DFT results

According to HSEsol, Y3Pd12Ag [P4/mmm] has a near-Fermi-level density of states (DOS, window half-width ≈ 0.4 eV) of 0.414 states/eV per atom.